Simulation summary

Within r2SCAN, a Tl/β-Ga$_{2}$O$_{3}$(100) Schottky contact is found to have an energy per unit interface area of 0.89 J m-2.
Within r2SCAN, a Pt$_{2}$Ga$_{3}$/InAlP$_{2}$(110) Schottky contact is found to have an energy per unit interface area of 0.87 J m-2.
Within r2SCAN, a NiGe/diamond(100) Schottky contact is found to have an energy per unit interface area of 3.96 J m-2.
Within r2SCAN, YB2 on AlGaN2(10-10) is found to have an energy per unit interface area of 1.08 J m-2.
a Ca/c-BN(001) Schottky contact was studied in r2SCAN, where its energy per unit interface area equals 1.31 J m-2.
a WIr/Si(111) Schottky contact was studied in r2SCAN, where its energy per unit interface area equals 0.02 J m-2.
Within r2SCAN, a Lu$_{3}$Si$_{5}$/Si(110) Schottky contact, with segregated As is found to have an energy per unit interface area of 0.51 J m-2.
CoSi on Si(001), with segregated B was studied in r2SCAN, where its energy per unit interface area equals 1.61 J m-2.
Within r2SCAN, a PdCu$_{3}$/α-Ga$_{2}$O$_{3}$(0001) Schottky contact is found to have an energy per unit interface area of 1.77 J m-2.
Within r2SCAN, Ni3Sn4 on AlGaN2(000-1) is found to have an energy per unit interface area of 2.01 J m-2.
Within r2SCAN, a ScP/AlGaN$_{2}$(000$\bar{1}$) Schottky contact is found to have an energy per unit interface area of 0.73 J m-2.
Within r2SCAN, an ErGa$_{2}$/4H-SiC(0001) Schottky contact is found to have an energy per unit interface area of 1.64 J m-2.
an Al/H-terminated diamond(110) Schottky contact was studied in r2SCAN, where its energy per unit interface area equals 0.17 J m-2.
Within r2SCAN, a Mo/β-Ga$_{2}$O$_{3}$($\bar{2}$01) Schottky contact is found to have an energy per unit interface area of 0.55 J m-2.
a ReSi/Si(100) Schottky contact, with segregated Ge was studied in r2SCAN, where its energy per unit interface area equals 1.52 J m-2.
an Au$_{3}$Cu/3C-SiC(100) Schottky contact was studied in r2SCAN, where its energy per unit interface area equals 0.96 J m-2.
Gd5Si3 on α-Ga2O3(0001) was studied in r2SCAN, where its energy per unit interface area equals -4.57 J m-2.
Within r2SCAN, Sc3Si5 on AlN(0001) is found to have an energy per unit interface area of 1.41 J m-2.
Within r2SCAN, a Gd$_{3}$Si$_{5}$/GaAs(100) Schottky contact is found to have an energy per unit interface area of -0.20 J m-2.
Within r2SCAN, an AuGa/diamond(111) Schottky contact is found to have an energy per unit interface area of 3.53 J m-2.
a MoSi$_{2}$/InAlP$_{2}$(001) Schottky contact was studied in r2SCAN, where its energy per unit interface area equals 1.76 J m-2.
Within r2SCAN, a VRh$_{3}$/F-terminated diamond(110) Schottky contact is found to have an energy per unit interface area of -2.29 J m-2.
a ScAu/ZnO(0001) Schottky contact was studied in r2SCAN, where its energy per unit interface area equals -3.18 J m-2.
W5Si3 on O-terminated diamond(001) was studied in r2SCAN, where its energy per unit interface area equals -1.41 J m-2.
Within r2SCAN, Cr3Ga on Ge(111) is found to have an energy per unit interface area of 1.60 J m-2.
Within r2SCAN, HfGe on AlGaN2(000-1) is found to have an energy per unit interface area of 0.85 J m-2.
Within r2SCAN, a Ta$_{2}$Si/AlN(000$\bar{1}$) Schottky contact is found to have an energy per unit interface area of 2.42 J m-2.
a GdB$_{6}$/Ga$_{2}$AsP(110) Schottky contact was studied in r2SCAN, where its energy per unit interface area equals 1.17 J m-2.
Within r2SCAN, a Hf$_{2}$Pd/AlP(110) Schottky contact is found to have an energy per unit interface area of 0.39 J m-2.
Within r2SCAN, a PdCu$_{3}$/GaN(000$\bar{1}$) Schottky contact is found to have an energy per unit interface area of 1.30 J m-2.
a TiAl$_{2}$/CdS(0001) Schottky contact was studied in r2SCAN, where its energy per unit interface area equals 0.11 J m-2.
a NbSi$_{2}$/α-Ga$_{2}$O$_{3}$(0001) Schottky contact was studied in r2SCAN, where its energy per unit interface area equals -0.28 J m-2.